Simulation summary

| formula | symmetry | case | functional | result |
|---|---|---|---|---|
| PtNi3 | I4/mmm | (100) surface, 7.2 Å film | HSEsol | theoretical band-gap energy 0.00 eV |
| In3BiTe4 | I4/mmm, #139 | - | HSE06 | average DOS within approximately ±0.4 eV of the Fermi level 0.421 states/eV per atom |